Q: What does r2SCAN molecular dynamics give for the recoil ejection of MoO2 from the surface of monolayer MoS₂ with O substituting for S at 2.9 per nm² (kick along the outward normal to the group MoO2 as a whole with ligands that it shared with its neighbours, which has 4 Mo-S and 4 O-Mo bonds to the surface and whose Mo lies 1.66 Å below the highest atom, 1.40 nm² cell at 0 K, one trajectory after a recoil of 19.18 eV)?
A: The MoO₂ restoring force (t = 122.3 fs) is 1.55 eV/Å, the MoO₂ restoring force (t = 154.09 fs) is 0.41 eV/Å, the MoO₂ restoring force (t = 190.76 fs) is 1.82 eV/Å, the MoO₂ restoring force (t = 241.93 fs) is -0.09 eV/Å, the MoO₂ restoring force (t = 298.08 fs) is 0.11 eV/Å and the MoO₂ restoring force (t = 354.88 fs) is 0.38 eV/Å.